Simulation summary

BaMg2 (space group P63/mmc), neutral Mg vacancy, site 6h at 0.84 0.68 0.25, Mg-rich by r2SCAN → ΔE_f 0.87 eV
LiCl·H2O (space group Cmcm, no. 63), native O interstitial, in the growth environment that most promotes this defect by r²SCAN with HSE06 band edges → formation energy at the VBM for charge state +2 1.03 eV, formation energy at the VBM for charge state +1 1.36 eV, formation energy at the VBM for charge state 0 2.38 eV, formation energy at the VBM for charge state -1 5.65 eV, formation energy at the VBM for charge state -2 8.65 eV
C9H4FeN2O4(10-2) (space group P21/c, no. 14), top layer OH, then H, from the bulk band edges by HSE06 → electron affinity 2.34 eV
CaVO3 (space group P-1, no. 2) by r²SCAN+U → nearest-neighbour V–O distance 1.85 angstrom, nearest-neighbour Ca–O distance 2.35 angstrom
polar orthorhombic ZrO2, Zr-site Cr by r²SCAN with HSE06 band edges → (+1/+2) defect level above the top of the valence band 0.96 eV, (+1/+2) defect level below the bottom of the conduction band 4.53 eV, (0/+1) defect level above the top of the valence band 1.52 eV, (0/+1) defect level below the bottom of the conduction band 3.98 eV, (-1/0) defect level above the top of the valence band 2.08 eV, (-1/0) defect level below the bottom of the conduction band 3.42 eV
Mo0.75V0.25 (space group Im-3m, no. 229), disordered solid solution by r2SCAN → heat of mixing -91.7 meV atom⁻¹, ΔH_mix/[x(1 − x)] -0.489 eV per shared site, ρ 9.37 g/cc, relative excess volume V^E/V_Vegard 0.0 %
Fe5Ni7 (space group C2/m), (312) surface, ending in Fe5Ni7 over Fe5Ni7 by r2SCAN → E_vac − E_F 4.96 eV
CeCu2Cl6 (space group R3, no. 146) by r²SCAN+rVV10 → V/N 24.5 Å³ per atom